Simulation summary

compound, space group, case, method, remark, result
Al DB with three N back bonds near the Si3N4/Al0.25Ga0.75N interfaces on the polar faces, -, "0.7 Å into the Al0.25Ga0.75N from interface 1, the metal face, (0001), of Al0.25Ga0.75N against Si3N4, total charge 0, reaction: Al• + H2 → Al-H + H", r²SCAN+rVV10 + transition-state theory with a kT/h prefactor, "one path at one site in one model; the H2 is bound to the site; the released atom ends up bonded, not free; not checked against measurements", "lg(kf/s⁻¹), ZPE-corrected, at 125 °C 7.0; lg(kf/s⁻¹), ZPE-corrected, at 400 °C 9.6; log10 of the ZPE-corrected reverse rate constant in s⁻¹ at 125 °C 0.0; log10 of the ZPE-corrected reverse rate constant in s⁻¹ at 400 °C 5.5"
reaction Co(CO)3(NO)(g) + 3 SiH3Cl(g) → CoSi2(s) + SiHCl3(g) + 3 CO(g) + 4 H2(g) + NO(g), -, -, optB88-vdW//rev-vdW-DF2, "this method missed its lab check, putting depositions too far uphill", "E_elec(products) − E_elec(reactants) 2.15 eV; Gibbs reaction energy at 200 °C, all gases at 1 bar each -0.95 eV; Gibbs reaction energy at 300 °C, all gases at 1 bar each -1.53 eV; Gibbs reaction energy at 400 °C, all gases at 1 bar each -2.11 eV"
amorphous InGaZnO4 (cooled at 270 K/ps), -, "O atom (neighbours Ga at 1.82 Å (which has 4 O), In at 2.10 Å (5 O), In at 2.25 Å (6 O); 2.72 Å from the defect) at interstitial H (charge -1; as H on metal; nearest metals In at 1.8 Å, In at 1.9 Å, In at 2.6 Å, Zn at 3.2 Å and In at 3.6 Å)", LAK ΔSCF on r²SCAN geometries, "not checked against measurements; a learned potential made the glass; usually not the lowest form at this charge; without the cell's charged background, about 0.2 eV higher per unit of positive charge", "EB(O 1s) − ⟨EB(O 1s, defect-free film)⟩ 0.00 eV"
wurtzite cadmium sulfide, P63mc, "Si interstitial, chemical potentials referenced to the elemental phases", rev-vdW-DF2 with HSE06 band edges, a lower state may be missing; not checked against measurements, defect formation energy at mid-gap 1.96 eV; q minimizing the formation energy E_f(q) at EF = Eg/2 above the VBM 2 e